CoRhAs (space group P-62m), at 2 GPa by r2SCAN -> total magnetic moment per atom 0.4 μ_B/atom
Ga₄PAs₃ (space group Pmm2) by r2SCAN -> average volume per atom 22 Å³ per atom
Co₂Cu (space group P-3m1) by PBE -> total magnetic moment per atom 1.1 μ_B/atom
IrNi₅Cu₂Al₈ (space group Cmmm) by PBEsol -> longest Ni–X distance (X = first-shell neighbor) 2.523 Å
GaNbCGe (space group P3m1), at 1.5 GPa by PBEsol (remark: doubtful: the result may have an error that comes from the set-up or the analysis) -> average distance from the Nb site to the atoms in its nearest-neighbour shell 2.529 Å
SiGe7 (space group Amm2), +2% uniaxial strain along [010] by PBE -> longest Ge–X distance (X = first-shell neighbor) 2.520 Å
TiSiC₂ (space group R3m) by PBE -> formation energy per atom -0.1 eV/atom
FeTaO4 (space group Cmm2) by r2SCAN (remark: not the ground state) -> formation energy per atom -2.5 eV/atom
Ti₄MoC₂N₃ (space group R3m) by PET-MAD-S 1.6 (machine-learned potential) -> formation energy per atom -1.4 eV/atom
YAgTe2 (space group P-421m), -1% uniaxial strain along [110] by PBEsol (remark: doubtful) -> static dielectric constant ε_0 19
Ga₅Te₃S₂ (space group I4/mmm) by PBEsol -> formation energy per atom -0.3 eV/atom
rock-salt TiN, +1.5% uniaxial strain along [001] by revPBE -> density of states within about 0.2 eV of the Fermi energy 0.412 states/eV per atom, Fermi velocity averaged over the Fermi surface 7.171 10⁵ m/s
GeSi₅N₈ (space group I-4) by LAK -> computed minimum vertical band gap 4.859 eV
AuAg (space group P-6m2) by MS2 -> formation energy per atom 0.0 eV/atom; vs experiment: Ag0.5Au0.5 (alloy, Fm-3m): formation enthalpy = -0.95 kcal/mol (solid solution)
Er (space group Fm-3m) by PET-OMat-S (machine-learned potential) (remark: not the ground state) -> VRH shear modulus G 18.54 GPa, Hill Young's modulus E_H 47.91 GPa, single-crystal elastic constant C11 51.63 GPa, single-crystal elastic constant C12 31.79 GPa, single-crystal elastic constant C44 28.14 GPa; vs experiment: Er (P63/mmc): shear modulus = 29.6 GPa (low reliability), Young's modulus = 73.1 GPa (polycrystal, 298 K)
AuBiS₂ (space group P-6m2) by PBEsol -> m_h* (harmonic average over directions) 0.466 mₑ
KNaSbNbO₆ (space group Pmmm) by PBE -> formation energy per atom -2.0 eV/atom
GeSi₉C₄ (space group Cm), +0.5% biaxial strain in the (100) plane by r2SCAN -> density of states within about 0.4 eV of the Fermi energy 0.075 states/eV per atom, strain energy 0.642 meV atom⁻¹, avg. in-plane stress (+ = tension) 1.539 GPa
InAlN₂ (space group P3m1), +0.5% biaxial strain in the (0001) plane by GW (G0W0 from PBE) -> computed band gap 1.5 eV; vs experiment: Al0.5In0.5N (alloy, wurtzite, P63mc): optical gap = 2.56 eV (film, sputtered on sapphire, degenerate n-type 10^20-10^21 cm-3, Burstein-Moss shifted)
CuGe3Te4 (space group Cmmm), -0.8% uniaxial strain along [001] by LDA -> average volume per atom 24 Å³ per atom
NbSeTe, two-dimensional structure by PBEsol -> work function φ 4.7 eV
Pt₃S₂Se₄ (space group C2/m), C2/m order with 50% unlike pairs by PET-OMAD-S (machine-learned potential) (remark: doubtful: it includes the strain energy of another functional's geometry) -> formation energy per atom -0.4 eV/atom
HfTe₂ (space group P-3m1), -2% biaxial strain in the (0001) plane by PBE+D3(BJ) -> (0001) out-of-plane strain 1.063 %
PbHfS₃ (space group Pnma), -1% uniaxial strain along [010] by HSE06@PBE -> computed minimum vertical band gap 2.374 eV